With DFT-PBEsol, we obtain for Co7Pt3 in C2/m, No. 12 an average phonon-limited current spin polarization of 86 %, a max. current spin polarization P_max over all directions (e–ph scattering only) of 89 %, an unsigned mean current spin polarisation with phonon scattering alone of 86 % and a minimum eigenvalue of the electron-phonon resistivity tensor ρ_e-ph at 300 K of 4.78 micro-ohm cm.
With Meep, on r2SCAN+U with the gap of HSE06, we obtain for LaYCr2O8 in I-4m2 a wire grid polarizer contrast ratio at 365 nm of 0.6 dB and a wire-grid transmittance T at λ = 365 nm of 94 %.
With the Bethe-Salpeter equation for an X-ray absorption spectrum (on r2SCAN's bands), we obtain for H8Li3N4Na in I-4, No. 82 a N K-edge XANES first-peak cross section (BSE) of 1.35 Mb.
With B3LYP, we obtain for Cu3AsSe2S2 in C2 a calculated direct band gap of 0.83 eV, a D_calc of 4.79 g cm⁻³ and a decomposition energy (negative if stable) of 5 meV per atom.
With anisotropic Eliashberg theory in r2SCAN, we obtain for Hf4N3 in C2/m a superconducting transition temperature from anisotropic Eliashberg theory with the r2SCAN functional of 1.4 K.
Calculations on Mg2S3Zn in Cmc21, No. 36 (temperature: 300) with DFT-HSE06 yield a lattice contribution to the thermal conductivity at 300 K, maximum over all directions (Boltzmann transport, HSE06) of 15.88 W/mK, an average isotopically pure lattice thermal conductivity at 300 K (BTE, HSE06) of 14.76 W/mK, a relative contribution of four-phonon processes to the scattering of heat-carrying modes at 300 K, from the Boltzmann transport equation with HSE06 of 9.0 %, a phonon mean-free-path at a normalised accumulated thermal conductivity of 0.5 at 300 K (Peierls–Boltzmann equation, HSE06) of 102.6 nm, a HSE06 lattice thermal conductivity in the a direction at 300 K from the phonon BTE of 12.82 W/mK and a κ_L along b at 300 K (BTE, HSE06) of 13.81 W/mK.
Calculations on ScFeGe in P-62m with DFT-r2SCAN yield a current spin polarisation (positive for majority spin) of 0.00 %, a minimum directional plasma frequency of 0.51 eV, an ω_p (maximum over directions) of 0.76 eV, a ρ_0λ of 159.6 10⁻¹⁶ Ω m², a resistivity–mean free path product along the most favorable axis of 109.2 10⁻¹⁶ Ω m² and a resistivity × electron MFP, worst axis of 207.6 10⁻¹⁶ Ω m².
Calculations on Br2Pb2Te in Pnma, No. 62 with HSEsol yield a calculated E_g of 1.99 eV.